[r²SCAN] H at the Cu Σ11 (113) symmetric tilt GB with [1-10] tilt axis (fcc), Γ = 1/0.85 atoms/nm² (remark: only its sign was checked against measurements): Rice-Wang change in the work of separation per solute atom (negative if embrittling) (solute at its most stable site on either fracture surface) = -0.67 eV, change in the work of separation per area (solute at its most stable site on either fracture surface) = -0.13 J/m²
[RPBE] Ta at the Σ13 (431) symmetric tilt grain boundary about [-111] in bcc Mo, Γ = 1/1.01 atoms/nm² (remark: only its sign in r2SCAN was checked against measurements): Rice-Wang change in the work of separation per solute atom (negative if embrittling) (solute left where the cleavage finds it) = 0.23 eV
[r²SCAN] O segregated to the coincidence interface between Cu(001) and TiN(001), 1 solute per 0.83 nm², 13:9 surface unit cell match, twist angle 33.7°, TiN strain 1.5% and 1.5% (remark: this method missed its lab check; an idealized interface, with no sites tried inside the TiN): Rice-Wang change in the work of separation per solute atom (negative if embrittling) (solute on the TiN fracture surface) = -1.67 eV, change in the work of separation per area (solute on the TiN fracture surface) = -0.32 J/m²
[PBEsol] S at the (10-12)[1-210] symmetric tilt grain boundary in hcp Ru, one solute atom per 0.69 nm² (remark: only its sign in r2SCAN was checked against measurements): Rice-Wang change in the work of separation per solute atom (negative if embrittling) (solute at its most stable site on either fracture surface) = -3.16 eV
[r²SCAN] Si at the Al Σ11 (113) symmetric tilt GB with [1-10] tilt axis (fcc), Γ = 1/0.93 atoms/nm² (remark: only its sign was checked against measurements): Rice-Wang change in the work of separation per solute atom (negative if embrittling) (solute at its most stable site on either fracture surface) = -0.25 eV, change in the work of separation per area (solute at its most stable site on either fracture surface) = -0.04 J/m²
[RPBE] interstitial O at the metastable form of the Σ5 (310)[001] symmetric tilt grain boundary in θ-CuAl2, Γ = 1/0.91 atoms/nm² (remark: not checked against measurements; a lower structure may exist): Rice-Wang change in the work of separation per solute atom (negative if embrittling) (solute at its most stable site on either fracture surface) = -0.16 eV
[PBEsol] F at the Σ3 symmetric tilt boundary with (111) boundary plane and [1-10] tilt axis in fcc Rh, Γ = 1/0.75 atoms/nm² (remark: only its sign in r2SCAN was checked against measurements): Rice-Wang change in the work of separation per solute atom (negative if embrittling) (solute at its most stable site on either fracture surface) = -3.77 eV
[r²SCAN] P in place of Al at the Σ = 9 (221) symmetric tilt grain boundary (tilt axis [1-10]) in CsCl-type NiAl, Γ = 1/0.74 atoms/nm² (remark: not checked against measurements; the cut leaves faces that lie above the crystal's plain ones): Rice-Wang change in the work of separation per solute atom (negative if embrittling) (solute at its most stable site on either fracture surface) = -1.21 eV, change in the work of separation per area (solute at its most stable site on either fracture surface) = -0.26 J/m², free-surface segregation energy from a substitutional site in bulk NiAl (negative if bound) (solute at its most stable site on either fracture surface) = -2.24 eV